Simulation summary

a dielectric-dependent hybrid+SOC predicts that the interface of LaGaO3 with KxAg1−xNbO3 (x = 0.5), (001) orientation, at the in-plane lattice constant of LaGaO3 (remark: this method failed a lab check: barrier for electrons) has a conduction-band offset (K0.5Ag0.5NbO3 minus LaGaO3) of -2.63 eV.

HSE06+SOC gives the interface of In0.4375Al0.1875Ga0.375P with GaAs, (001) orientation, at the in-plane lattice constant of GaAs a conduction-band offset (GaAs minus In0.4375Al0.1875Ga0.375P) of -0.304 eV, a valence-band offset (In0.4375Al0.1875Ga0.375P minus GaAs) of -0.569 eV, a theoretical band gap of In0.4375Al0.1875Ga0.375P of 2.18 eV and a theoretical band gap of GaAs of 1.30 eV.

HSE06+SOC gives the interface of InxGa1−xP (x = 0.5) with In0.125Al0.3125Ga0.5625As0.5625P0.4375, (001) orientation, at the in-plane lattice constant of GaAs a conduction-band offset (In0.125Al0.3125Ga0.5625As0.5625P0.4375 minus In0.5Ga0.5P) of 0.144 eV, a valence-band offset (In0.5Ga0.5P minus In0.125Al0.3125Ga0.5625As0.5625P0.4375) of -0.144 eV, a theoretical band gap of In0.5Ga0.5P of 1.94 eV and a theoretical band gap of In0.125Al0.3125Ga0.5625As0.5625P0.4375 of 1.94 eV.

HSE06+SOC predicts that the interface of Si1−xGex (x = 0.75) with Si1−xGex (x = 0.5), (001) orientation, at the in-plane lattice constant of Ge has a conduction-band offset (Si0.5Ge0.5 minus Si0.25Ge0.75) of -0.258 eV, a valence-band offset (Si0.25Ge0.75 minus Si0.5Ge0.5) of 0.138 eV, a theoretical band gap of Si0.25Ge0.75 of 0.788 eV and a theoretical band gap of Si0.5Ge0.5 of 0.668 eV.